First-principles data

Formula; Symmetry; Case; Method; Remark; Result
amorphous gallium zinc oxide with an atomic Ga:Zn ratio of 1:2; -; "Zn atom (neighbours O at 1.89, 1.95, 1.95 and 2.02 Å; nearest metal Zn at 2.75 Å), defect-free, melt-quenched sample 7"; HSE06 ΔSCF on r2SCAN geometries; "not checked against measurements; a learned potential made the glass"; core-electron binding energy shift ΔCEBE of Zn 2p from the Zn mean in the defect-free film 0.18 eV
silicon-I; -; Be(Si), charge -1, spin 1/2, about Cs symmetry, nucleus: Si with 4 Si at 2.36 to 2.37 Å, 3.91 Å from the atom with the most spin, mean of 2 alike; HSE06; "probably depends on the cell's size; the isotropic part lacks core polarization"; "isotropic ²⁹Si hyperfine parameter A_iso -7.60 MHz; anisotropic HF interaction constant b for ²⁹Si (defined by A∥ = a + 2b) -4.36 MHz"
bare bixbyite-type Y2O3(111); -; ligand transfer O* + PCl3 → O-PCl2* + Cl*, which hands Cl to a top Y atom (originally bonded to 5 O), simulation cell with a 1.94 nm² cross-section parallel to the surface; RPBE//r2SCAN+rVV10; "not checked against measurements; the ligand ends on another atom"; "product energy with respect to the separated reactants -2.29 eV; E_rxn at the lowest-energy site found, separated reactants → product -2.83 eV"
metal-ferroelectric-metal stack of (111)-oriented Pca2_1 Hf0.5Zr0.5O2 and Pt(111) electrodes at zero bias; -; 6 cation planes thick, ordered alloy, fcc Pt strained to fit the film, abrupt single-domain model, polarization counted from cubic fluorite, with W in place of all the outermost cations and 1 O added for each outermost cation at its top interface, at the bottom electrode; PBEsol on r2SCAN+rVV10 geometries; "the same calculation in r2SCAN+rVV10 missed its lab check; an electrode reconstructed; sensitive to spin; includes any change in the interface's bonding"; electron barrier change ΔΦn upon polarization switching (away from the electrode minus toward it) -0.03 eV
TS2 (WO2(OH)-OWO2OH + H3PO4, W–O cleavage, WO3 cluster model, aq.); -; "3 further explicit waters, etchant at 1 mol/L, a path on which the metal first binds the new group; at this point: W-O breaks"; B3LYP-D4/C-PCM; -; "distance between the central W and the leaving O 3.243 angstrom; magnitude of the imaginary frequency ν‡ 56 cm-1"
monoclinic HfO2(001) slab supported on non-crystalline SiO2; -; "O atom (bonded to 1 H at 0.98 Å, 1 Si at 1.68 Å and 1 Hf at 2.33 Å; bonded to the added H; 1.5 Å into the amorphous SiO2 from the interface) at an O vacancy with added 2 H (charge +4; 0.1 Å into the amorphous SiO2 from the interface) in a stack"; r2SCAN ΔSCF on HSE06 geometries; "atoms' shifts narrowly missed their lab check; one small model of the interface; the passivant doesn't stay bonded at the defect"; ΔBE (O 1s, same atom, with defect minus without) 4.15 eV
dehydrated amorphous SiO2 with strained, exposed Si sites and 1.4 free OH/nm²; -; "surface Si atom (bonded to 4 O, and to Cl of the adsorbate; 1.4 Å below the adsorbate-free surface's top heavy atom) beside intact adsorbed HfCp2Cl2, adsorption density 0.69 nm⁻²"; HSE06 ΔSCF on r2SCAN+rVV10 geometries; "its lab check passed, but had no case like this; one small patch, and a learned potential made the glass; the surface is metastable, as it has a lower form"; "BE(Si 2p3/2) relative to E_vac of the surface prior to adsorption (single-line experimental calibration) 109.63 eV; XPS chemical shift of Si 2p3/2 from the substrate component 0.78 eV"
2H-aluminum nitride; -; V(N)-Sc(Al) pair, charge 0, spin 1/2, about Cs symmetry, nucleus: N with 4 Al at 1.88 to 1.90 Å, 4.23 Å from the atom with the most spin, mean of 2 alike; PBEsol on HSE06 geometries; -; "a_iso(¹⁴N) 3.68 MHz; ¹⁴N dipolar HFCC A_dip (A∥ = A_iso + 2A_dip) 0.53 MHz; ¹⁴N NQCC 0.25 MHz; spin density integrated over the atom's Voronoi cell 0.011 electrons"
elementary step CH2C(CH2)N* → CH2CN* + CH2* over the Ni/Si termination of NiSi(111) after deposition of 2.6 Ni atoms per nm²; -; 1.16 nm² of surface per periodic cell; rev-vdW-DF2; the barrier may be too low, as DFT didn't follow the whole path; "C–C distance at the transition state (breaking bond) 2.18 angstrom; TS imaginary mode frequency with a frozen slab (absolute value) 189 cm-1; Bader charge on the adsorbate in the transition state (net) -2.27 e; ΔZPE‡ (forward) -0.10 eV"
β-Si3N4(10-10) with surface densities of 4.5 nm⁻² for NH2 and 4.5 nm⁻² for NH; -; band of the N-H stretch of NH bonded to two Si (2 modes per cell) at the reacting site after the step N-H* + HfCl4 → N-HfCl3* + HCl, cell covering 1.3 square nanometres; r2SCAN+rVV10; "such values missed their lab check in r2SCAN+rVV10; the product may have lower forms"; "harmonic band position averaged over modes with intensities as weights 3565 cm-1; Morse-corrected vibrational frequency 3406 cm-1; harmonic freq. (deuterated, H → D) 2606 cm-1"
intact N site in the near-interface region of Si3N4 on Si(001); -; 2.0 Å into the amorphous Si3N4 from interface 2, total charge +1, reaction: H in a bond of the channel → H on the interface's N; r²SCAN; "one path at one site in one model; not checked against measurements"; "activation energy of the forward reaction 2.02 eV; barrier height for the reverse reaction 1.72 eV; total-energy change from initial to final state 0.29 eV"
Si-terminated PtSi(011) (axes b < a < c) with 15.8 Si per nm² preadsorbed plus adsorbed atomic O; -; 1.58 nm² of surface per periodic cell; rev-vdW-DF2; "this method missed its lab check on clean surfaces; the surface itself rearranges; the search may have missed a lower arrangement of the layer"; shift in adsorption energy vs. the clean surface (positive if weaker) -0.62 eV
amorphous In-Ga-Zn oxide (In:Ga:Zn = 3:2:1); -; "O atom (bonded to 2 In and 1 Ga; to 2 In and 2 Ga without the defect; 3.73 Å from the defect) at interstitial H (charge -1; as a hydroxyl; nearest metals Ga at 2.3 Å, Ga at 2.5 Å, In at 2.6 Å, In at 3.1 Å and In at 3.2 Å)"; r²SCAN; "such values missed their lab check; a learned potential made the glass; metals trap two of the electrons, and in HSE06 such forms are almost never as stable as charge +1; includes a lasting rearrangement of the glass"; "electric quadrupole coupling constant C_Q of the O-17 nucleus 1.95 MHz; ηQ 0.80"
bare Ru(0001); -; "band of the C-O stretch of CO bonded to Ru (mixed with the C-O stretch of CO bonded to W; 2 modes per cell) at the reacting site after the step W(CO)5* → W(CO)4* + CO* (earlier: W(CO)6 dissociates at its bond to CO), 1.0 nm² cell"; PBEsol; "such values missed their lab check in r2SCAN+rVV10; the product may have lower forms"; harmonic band position averaged over modes with intensities as weights 1983 cm-1
fluorinated m-HfO2(-111) slab with 18.3 F atoms per nm² of surface; -; O atom (bonded to C, and to Hf of the surface) of intact adsorbed EtCOOH, adsorption density 0.76 nm⁻²; r2SCAN on r2SCAN+rVV10 geometries; "the surface is metastable, as it has a lower form; a bond of the surface opens"; "net Bader charge of the oxygen atom in the ground state -1.26 e; Bader charge on core-ionised O, counting the hole's positive charge -0.73 e; Bader electrons gained by the adsorbate upon core-hole creation (overestimates the charge transfer) 0.16"
extra La atom in densified amorphous SiO2; -; energetically preferred site of each cell, arithmetic mean over cells; HSE06 on r2SCAN geometries; "not checked against measurements; the glass is a bond-switching model; charge or spin leaves the guest in some cells"; (+/0) level relative to the valence band maximum 6.03 eV
4H-silicon carbide; P63mc; V(Si)-S(Si) pair, in the lowest-energy configuration along its migration path; HSE06; "a rival form or path lies close; the supercell may bias an open shell's anisotropy; not checked against measurements"; "lowest principal value of the defect elastic dipole, q = +1, Fermi energy at the valence-band maximum (expansion positive) -32.5 eV; middle eigenvalue of the elastic dipole tensor, charge state +1, EF at the valence band maximum (positive for lattice expansion) -8.5 eV; P1 in the +1 charge state for EF = Ev (elastic dipole principal values ordered P1 ≥ P2 ≥ P3, positive for dilatation of the crystal) 0.0 eV"
ferroelectric LN; R3c; Ag(Nb); DD-RSH-CAM; a further charge may be stable; lowest stable charge state -4 e
reaction of adsorbed RuF5 with adsorbed Al to form adsorbed RuF4 and adsorbed AlF on Al/Ru-terminated RuAl(110); -; -; harmonic transition-state theory on r2SCAN+rVV10//rev-vdW-DF2; "the same calculation in rev-vdW-DF2 missed its lab check on barriers; the slab's lower magnetic state isn't used"; "log10 of the site-normalized forward rate constant in s⁻¹ at unit coverages, 200 °C 12.6; log10 of the site-normalized forward rate constant in s⁻¹ at unit coverages, 300 °C 12.6; log10 of the site-normalized forward rate constant in s⁻¹ at unit coverages, 400 °C 12.7"
bare (111)-oriented Ni; -; band of the Ni-O stretch of O bonded to Mo and Ni (2 modes per cell) at the reacting site after the step MoO2Cl2 → MoO2Cl* + Cl*, cell covering 0.8 square nanometres; r2SCAN+rVV10; "such values missed their lab check in r2SCAN+rVV10; the product may have lower forms"; harmonic band position averaged over modes with intensities as weights 344 cm-1
amorphous In-Ga-Zn-O (In:Ga:Zn = 2:1:1); -; "In atom (bonded to 6 O; 3.75 Å from the defect) at an O vacancy (charge +2; the missing O was bonded to 3 In and 1 Zn; nearest metals In at 2.2 Å, In at 2.4 Å, In at 2.4 Å, Zn at 2.9 Å and Ga at 3.5 Å)"; r²SCAN; "such values missed their lab check, which had only other elements; a learned potential made the glass; includes a lasting rearrangement of the glass"; "C_Q(¹¹⁵In) 83 MHz; ηQ 0.45"
first transition state in the aqueous cleavage of the In-O bond of In(OH)2(H2O)-OIn(OH)2(H2O) (a cluster model of In2O3) by HO2⁻ (keeping its O-O bond); -; "3 further explicit waters, etchant at 1 mol/L, a path on which the metal first binds the new group; at this point: In-O forms"; ωB97M-V/SMD//B3LYP-D4; -; "Wiberg bond order between the central In and the leaving O 0.37; charge of the central In in Knizia's intrinsic atomic orbital scheme 1.55 e; leaving-oxygen IAO charge -0.90 e; In-O Wiberg bond order (forming bond) 0.07"
bare GaN(11-20) surface; -; neutral As atom on N's site, cell cross-section 1.14 nm² parallel to the surface; r2SCAN+rVV10; -; "average bond length between As in the outermost atomic layer and its host neighbors 2.41 angstrom; ⟨d(As–host)⟩ for As in atomic layer 2 2.29 angstrom; mean As–host bond distance with As in the 3rd atomic layer 2.28 angstrom; average As–host bond length in the fourth layer 2.26 angstrom; mean length of the As atom's bonds to the host in the fifth atomic layer 2.25 angstrom"
alpha-aluminum oxide; R-3c; Rh(i), charge 0, spin 1/2, about C1 symmetry, nucleus: Rh with 5 O at 2.03 to 2.41 Å and 1 Al at 2.16 Å, part of the defect and with the most spin; HSE06; "transition-metal guests' couplings missed their lab check; the orbital term is left out, and may be large"; "¹⁰³Rh isotropic hyperfine coupling constant A_iso 102 MHz; anisotropic ¹⁰³Rh hyperfine constant b (A∥ = a + 2b) 25.3 MHz"
Rh(111) at zero adsorbate coverage; -; etch step CF4(g) → CF3 (on 1 Rh) + F (on 3 Rh) (CF4 breaking its C-F bond), simulation cell with a 0.99 nm² cross-section parallel to the surface; transition-state theory on RPBE//r2SCAN+rVV10; "not checked against measurements; its electronic state is in doubt; r2SCAN+rVV10's magnetism here may be an artefact"; "base-10 logarithm of the forward rate per unoccupied site in s⁻¹, from the gas at 1 Torr, 25 °C -34.5; base-10 logarithm of the forward rate per unoccupied site in s⁻¹, from the gas at 1 Torr, 250 °C -17.7; base-10 logarithm of the forward rate per unoccupied site in s⁻¹, from the gas at 1 Torr, 600 °C -8.5"
antiferroelectric orthorhombic (Pbca) Hf0.5Zr0.5O2 doped with nitrogen at 3.12% of the anion sites and compensated by vacancies at 1.56% of the oxygen sites; -; 0% biaxial strain relative to the polar phase's (111) plane, lowest-energy orientation for this phase, one Hf16Zr16O61N2 SQS cell; HSE06 on r2SCAN+rVV10 geometries; not checked against measurements; energy relative to the polar orthorhombic Pca2_1 film -6.5 meV per formula unit
amorphous In-Ga-Zn-O (In:Ga:Zn = 2:3:1); -; "In atom (bonded to 6 O; 3.92 Å from the defect) at interstitial H (charge +1; as a hydroxyl; nearest metals Ga at 2.4 Å, Ga at 2.6 Å, In at 2.7 Å, Ga at 2.8 Å and Ga at 3.0 Å)"; r²SCAN; "not checked against measurements; a learned potential made the glass; without the cell's charged background, about 0.2 eV higher per unit of positive charge; with the core hole its sign may differ"; "In 1s binding energy shift without final-state effects, relative to the In average in the defect-free film 0.33 eV; In 1s binding energy shift in the initial-state approximation, relative to the same atom without the defect -0.17 eV"
an N vacancy with added 2 H near the interface of Si3N4 on the polar faces of GaN; -; 1.5 Å into the amorphous Si3N4 from interface 1, the Ga face, (0001), of GaN against Si3N4; HISS; "one site in one model; a metastable level in HSE06; its rebonding leaves an atom further out short of a bond; the same calculation in HSE06 missed its lab check"; "Et − Ev (+1/0), GaN 3.66 eV; Et − Ev (0/-1), GaN 2.62 eV"
reaction Co(iPr-amd)2* → Co(CH3CH(CH2)NC(CH3)NCH(CH3)CH3)(iPr-amd)* + H* on Co/Si-terminated CoSi(100) precovered with 2.6 CH3 per nm²; -; 1.56 nm² cell, iPr-amd: N,N'-diisopropylacetamidinate; r2SCAN+rVV10//rev-vdW-DF2; "the same calculation in rev-vdW-DF2 missed its lab check on clean surfaces' barriers; a bond is so stretched that an adsorbate may be little more than its pieces; the energy of spin polarization is rev-vdW-DF2's; the slab's lower magnetic state isn't used; may be bound too weakly, as this method favours another spin"; activation energy (Ea) relative to the adsorbed reactant state 0.95 eV
phosphorus interstitial in amorphous Ni50Ta50; -; relaxed from the largest voids, site-averaged; RPBE on r2SCAN geometries; "not checked against measurements; a learned potential made the glass"; "insertion energy relative to bulk P -1.38 eV; transition-state solution energy for the easiest hop, relative to bulk phosphorus -0.26 eV"
gaseous Mg(OiPr)2; -; name: diisopropoxomagnesium; r2SCAN-D4//ωB97X-D3(BJ); "not checked against measurements; this method's vertical and adiabatic electronic energies are in an impossible order, so at least one is poor"; "IE_v 8.27 eV; first adiabatic ionization energy 8.31 eV"
alpha-gallium(III) nitride; -; Fe(Ga)-Ca(Ga) pair, charge -1, spin 5/2, about Cs symmetry, nucleus: Ga with 4 N at 1.94 to 1.96 Å, 3.19 Å from the atom with the most spin, mean of 2 alike; PBEsol on HSE06 geometries; the isotropic part lacks core polarization; "A_iso(⁶⁹Ga) 9.55 MHz; axial hyperfine coupling constant b of ⁶⁹Ga (with A∥ = a + 2b) 1.12 MHz"